According to DFT-PBEsol, substitutional Nb on the Ti site in Ti2WAl intermetallic (Fm-3m) (sublattice concentration 1/16) has a substitutional energy of 0.25 eV.

At the DFT-HSE06 level, a neutral In vacancy (6-fold site) in Ba3Mg2In7 intermetallic (C2/m) (vs. pure elements, 36 atoms/cell) (remark: doubtful: it includes the strain energy of another functional's geometry) shows a ΔEf of 1.26 eV.